DFT results

DFT (PBEsol) gives the Σ5 (310)[001] symmetric tilt GB in CsCl-type NiAl with Co on Al sites (solute concentration per unit boundary area: 1.29 nm⁻²) a moment on the Co solute atom of 1.13 Bohr magnetons. DFT (r2SCAN) predicts that Co at the Σ7 [0001] symmetric tilt grain boundary with (213̄0) boundary plane in hcp Ru (substitutional (Ru replaced), solute loading 3.28 atoms per nm²) (remark: the functionals differ on the solute's moment) has a moment on the Co solute atom of 1.67 Bohr magnetons. DFT (PBEsol) predicts that Co at the Σ5 (310)[001] symmetric tilt grain boundary in fcc Cu (substituting for Cu, 2.47 solute atoms per nm²) has a moment on the Co solute atom of 1.64 Bohr magnetons. DFT (PBEsol) gives fcc Rh Σ5 (210)[001] symmetric tilt grain boundary with Co segregant (substitutional (Rh replaced), solute loading 1.24 atoms per nm²) a moment on the Co solute atom of 1.68 Bohr magnetons.